DFT results

We ran r²SCAN+rVV10 on Cu₂PbSrO₂Te₂ in P3m1 and found that its mean density of states in a window of roughly ±0.2 eV centred on EF is 0.542 states/eV per atom.
When AgNi₃Co₂ in P4/mmm (-0.75% biaxial strain in the (001) plane) is calculated with DFT (LDA), the mean density of states in a window of roughly ±0.2 eV centred on EF is 1.038 states/eV per atom, the spin polarization P close to the Fermi level is -72.04 % and the maximum site-projected spin moment is 1.791 μ_B.
We ran DFT-PBEsol on Ir₂CaSiGe in I4mm (-1% biaxial strain in the (100) plane) and found that its mean density of states in a window of roughly ±0.2 eV centred on EF is 0.278 states/eV per atom, its ΔE vs. the undeformed cell is 2.876 meV atom⁻¹ and its average of the two in-plane principal stresses (tension taken as positive) is -2.786 GPa.
When CuInSn in Ima2 is calculated with DFT-HSE06, the mean density of states in a window of roughly ±0.2 eV centred on EF is 0.322 states/eV per atom.